r²SCAN run on cubic TcAs (space group P213) finished: E_f = -0.2 eV/atom
HSE06 run on Pt3SbP5 (space group P3) finished: E_f = -0.7 eV/atom
r²SCAN run on Fe7Ga (space group I4/mmm) finished: E_f = -0.1 eV/atom
r²SCAN run on monoclinic Sr3Ni2In3 (space group C2/m) finished: E_f = -0.4 eV/atom
r2SCAN+rVV10 run on CoAl2Te4 (space group P-3m1) finished: E_f = -0.3 eV/atom
HSEsol run on orthorhombic Ba2BiRhO5 (space group Cmcm) finished: E_f = -1.9 eV/atom
r²SCAN run on NiPtAl2 (space group Fm-3m) finished: E_f = -0.9 eV/atom
r²SCAN run on monoclinic Y8P3S4 (space group C2/m) finished: E_f = -2.0 eV/atom
r²SCAN run on CaSmHf3N5 (space group P63mc) finished: E_f = -1.8 eV/atom
r²SCAN run on MoRe2Si5 (space group P4/mmm), no spin finished: E_f = -0.4 eV/atom
HSE06 run on hexagonal SiC (space group P63) finished: E_f = -0.2 eV/atom; vs measured: SiC (phase not stated): formation enthalpy = -65.3 kJ/mol (298 K, marked uncertain)
HSEsol run on cubic SrHfF6 (space group Fm-3m) finished: E_f = -4.1 eV/atom
r²SCAN run on tetragonal LiCuI2 (space group I-42d) finished: E_f = -0.8 eV/atom
HSE06 run on monoclinic InGaAl2Te6 (space group P21) finished: E_f = -0.5 eV/atom
r²SCAN run on LiMgB3C3 (space group R-3c) finished: E_f = -0.3 eV/atom
r²SCAN run on monoclinic Hf6CN5 (space group C2/m) finished: E_f = -1.8 eV/atom